First-principles data

Formula  System  Theory  Remark  Result
(101) surface of α-cristobalite SiO2 with 4.9 Q³ silanols/nm²  band of the O-H stretch of hydrogen-bonded OH bonded to Si (one mode per cell) at the reacting site after the step O-H* + Ru(EtCp)(dmpd) → O-Ru(EtCp)* + Hdmpd (dmpd = 2,4-dimethylpentadienyl), A_cell = 1.6 nm²  PBEsol  not checked against measurements; the product may have lower forms  infrared band strength per cell for out-of-plane polarisation 32 km/mol
Si(001)-2×1 with adsorbed H on all spectator sites  band of the antisymmetric deformation of GeH3 bonded to Ge (4 modes per cell) at the reacting site after the step Ge2H6(g) → GeH3* + GeH3* (at neighbouring atoms of two dimers in one row (bare Ge and bare Ge)), A_cell = 2.4 nm²  PBEsol  not checked against measurements; the product may have lower forms; rough, from few k-points  IR band intensity per simulation cell (sum over both field directions parallel to the surface) 220 km/mol
(0001) surface of β-Si3N4 bearing 6.0 NH2 and 6.0 NH per square nanometer  band of the scissor of NH2 bonded to Si (mixed with the antisymmetric deformation of CH3 bonded to N; one mode per cell) at the reacting site after the step N-H* + SiMe2(NMe2)2 → N-SiMe(NMe2)2* + CH4, A_cell = 1.5 nm²  rev-vdW-DF2  not checked against measurements; the product may have lower forms  infrared band strength per cell for out-of-plane polarisation 4.9 km/mol
H-saturated Ge(100)-2×1 (two H per dimer, one on each Ge)  band of the antisymmetric N-C stretch of CH3 bonded to N (mixed with the skeletal bend at Hf bonded to Ge and three N; rock of CH3 bonded to N; 3 modes per cell) at the reacting site after the step Ge-H* + Hf(NMe2)4 → Ge-Hf(NMe2)3* + HNMe2, A_cell = 1.3 nm²  rev-vdW-DF2  not checked against measurements; the product may have lower forms  infrared band strength per cell for out-of-plane polarisation 17 km/mol
hydroxylated (-111) face of monoclinic-phase HfO2 with singly coordinated OH at 2.3 nm⁻² and bridging OH at 2.3 nm⁻²  band of the bend of OH bonded to Hf (one mode per cell) at the reacting site before the step O-H* + WF6 → O-WF5* + HF, A_cell = 1.3 nm²  rev-vdW-DF2  not checked against measurements  infrared band strength per cell for out-of-plane polarisation 21 km/mol
AlN(10-10), with one NH2 on each top Al and one H on each top N  band of the scissor of NH2 bonded to Al and Hf (one mode per cell) at the reacting site after the step N-H* + Hf(NEtMe)4 → N-Hf(NEtMe)3* + HNEtMe, 0.9 nm² cell  PBEsol  not checked against measurements; the product may have lower forms  infrared band strength per cell for out-of-plane polarisation 0.1 km/mol
hydroxylated alpha-Al2O3 (0001) carrying 15.3 × 10¹⁴ bridging OH/cm²  band of the bend of CH bonded to two C (mixed with the bend of CH bonded to two C and Hf; the 7th highest in wavenumber of 7 such; 2 modes per cell) at the reacting site after the step O-H* + Hf(MeCp)2Me(OMe) → O-Hf(MeCp)2(OMe)* + CH4, A_cell = 1.4 nm²  rev-vdW-DF2  not checked against measurements; the product may have lower forms  infrared band strength per cell for out-of-plane polarisation 48 km/mol